tetragonal Cu$_{2}$SrO$_{2}$ (I4$_{1}$/amd), Rh on the Cu site (Rh$_\text{Cu}$), sublattice concentration 1/12 / DFT-HSE06 (remark: doubtful: the run may have ended in a false, metastable or unconverged electronic or spin state) / calculated widest gap near the Fermi level: 0.915 eV / calculated gap between filled and empty levels: 0.915 eV / net spin moment of the cell: 0.000 μB / largest spin moment on one atom: 0.288 μB; vs observed: undoped Cu2SrO2 (tetragonal, I41/amd): band gap 3.3 eV (direct)